Compound, Space group, Theory, Result
Co10SnB3, Fm-3m, DFT (r2SCAN), local magnetic moment on Sn -0.03 μ_B; local magnetic moment on B -0.10 μ_B
Zr2CoRu, No. 123, DFT (r2SCAN), local magnetic moment on Zr -0.11 μ_B; local magnetic moment on Co 1.52 μ_B; local magnetic moment on Ru 0.15 μ_B
MnPdAuZn, No. 119, DFT (r2SCAN), local magnetic moment on Mn 4.12 μ_B; local magnetic moment on Pd 0.17 μ_B; local magnetic moment on Au 0.08 μ_B; local magnetic moment on Zn -0.03 μ_B
BaFe(AsO4)2, No. 5, r²SCAN+U, local magnetic moment on Fe 4.02 μ_B